First-principles data

Cu4AuZr [F-43m] / DFT (r2SCAN) / cell volume per atom: 13.8 Å³ per atom
Ga3Zn8Sr3 [C2/m], neutral B_i defect, supercell size: 28 atoms, reference: pure elements / DFT-PBEsol / E_f: 0.58 eV
NbInO3, neutral In_Nb defect in a sheet, 30 atoms per supercell / DFT-PBEsol (remark: doubtful: differences from other cells or methods may come from unequal k-meshes, smearings or other settings) / highest spin magnetic moment among all atomic sites: 0.106 Bohr magnetons
Ge2Te3 (11-20) surface [R-3m], d_slab = 8.1 Å / DFT (r2SCAN) (remark: doubtful: this method may have relaxed the cell to another structure than the given one) / VBM depth below vacuum: 4.57 eV
Bi2STeCl2 [P3m1] / r²SCAN+rVV10 (remark: doubtful: it includes the strain energy of another functional's geometry) / ΔEf: -0.74 eV atom⁻¹
In5Ga2P4As3 [Cm], O substituting for P (site 3 of 4), 1 in 12 / r²SCAN+rVV10 / substitution energy E_sub: -0.88 eV
Er2O2Se [P-3m1] / DFT (r2SCAN) (remark: doubtful: the cell isn't fully relaxed) / net magnetic moment μ: 1.20 μB/atom
InNi4Ca2Sb3 [P-4m2], neutral Sb_Ni defect (site 2 of 3), 30 atoms per supercell / DFT (r2SCAN) / mean radial shift ⟨Δr⟩ of the defect's first neighbours (negative if inward): 0.306 Å / maximum change in position of a host atom: 0.559 Å
β1-AlCu3, Ru_Al defect, 1/8 substitution / DFT (r2SCAN) / density of states within about 0.4 eV of the Fermi energy: 0.333 states/eV per atom
Ba2PN3 [P-1], Pb_Ba defect (11-fold site), 1/12 substitution / PET-OMAD-S (machine-learned potential) / substitution energy E_sub: 2.76 eV
Ga3Al5N7P [P3m1], Er substituting for Al (site 2 of 5), 1 in 15 / HISS (remark: doubtful) / total magnetic moment per cell: 3.222 Bohr magnetons / highest spin magnetic moment among all atomic sites: 2.960 Bohr magnetons
Be2MgP2 (11-20) surface [P-3m1], d_slab = 7.3 Å / DFT-PBEsol / VBM depth below vacuum: 4.99 eV
PbNi5As [P4/mmm] / hybrid DFT (HSE06) / density of states within about 0.4 eV of the Fermi energy: 0.388 states/eV per atom
InCoSb [F-43m] / PBEsol+DMFT / highest long-lived on-site d-electron moment in the paramagnetic (PM) phase: 0.185 Bohr magnetons / highest instantaneous on-site magnetic moment of the d electrons: 1.347 Bohr magnetons
UGeTe (100) surface [I4/mmm], d_slab = 6.1 Å / DFT-PBEsol / density of states within about 0.2 eV of the Fermi energy: 2.581 states/eV per atom / spin polarisation in the vicinity of the Fermi level: 84.95 % / highest spin magnetic moment among all atomic sites: 2.076 Bohr magnetons
AlGaScN3 [Cmc21], neutral Sc_Al defect, 24 atoms per supercell / DFT-PBEsol / theoretical widest DOS gap near the Fermi level EF: 3.127 eV / theoretical highest occupied to lowest unoccupied eigenvalue gap: 3.127 eV
RhCr8 [I4/mmm], neutral V_Cr defect (8-fold site), 27 atoms per supercell / HSE12s / density of states within about 0.4 eV of the Fermi energy: 0.605 states/eV per atom
ordered MoSe1.6Te0.4, neutral V_Se defect (site 7 of 8) in a sheet, 30 atoms per supercell / r²SCAN+rVV10 / VBM depth below vacuum: 5.35 eV
orthorhombic MgGeN2, Ir_Ge defect, 1/8 substitution / hybrid DFT (HSE06) / theoretical highest occupied to lowest unoccupied eigenvalue gap: 1.496 eV / total magnetic moment per cell: 1 Bohr magnetons / highest spin magnetic moment among all atomic sites: 0.466 Bohr magnetons
BiSrCs (101) surface [P4/nmm], d_slab = 9.6 Å / DFT-PBEsol / VBM depth below vacuum: 2.69 eV
AgPt2Mo (110) surface [P4/mmm], d_slab = 5.9 Å / DFT (r2SCAN) / average nearest-neighbor distance: 2.700 Å / slab thickness between the outermost nuclei: 4.101 Å / shortest nearest-neighbor distance: 2.628 Å
Pd5YMg2 [I4/mmm], Zn_Mg defect, 1/8 substitution / DFT (r2SCAN) / substitution energy E_sub: 0.13 eV
Sn2Ir2Ba (100) surface [P4/nmm], d_slab = 6.8 Å / DFT-PBEsol / WF: 3.57 eV
GaIn3Se3S [Pmc21], isolated sheet, 1-layer-thick film / vdW-DF2 / CBM depth below vacuum: 4.67 eV